First-principles data

Compound  Space group  System  Theory  Result
La4Se3S2O2  Amm2, #38  -  DFT (PBE)  lattice constant a 9.826 Å; lattice constant b 4.196 Å; lattice constant c 13.82 Å; density 5.180 g/cm³; mean distance to the nearest neighbour 2.565 Å; shortest distance from S to its first shell of neighbours 2.627 Å
AgCuAu  I4mm  at 16 GPa  r2SCAN meta-GGA  density 14.44 g/cm³; mean distance to the nearest neighbour 2.601 Å
TaW4CN4  P-6m2, #187  (0001) in-plane biaxial strain of +3%  PET-OMAD-S (machine-learned potential)  energy relative to the unstrained cell 32.20 meV/atom; mean in-plane stress, positive in tension 16.43 GPa
Zr3N2O3  Cmc21  -  DFT (PBEsol)  volume 14.2 Å³ per atom
Li3VS4  P-43m  -  DFT (PBEsol)  bulk modulus 12 GPa
Ge4SSe2Te  Pm, #6  -  DFT-LDA  mean electron effective mass 0.25 electron masses
Mo6C5  C2/m  +3% uniaxial strain along [100], other dimensions held  DFT (PBEsol)  calculated band gap 0.00 eV
NaO4I  I4_1/a, #88  uniaxially strained by +2.4% along [110], zero transverse strain  HSE06@PBE  calculated smallest direct gap 4.029 eV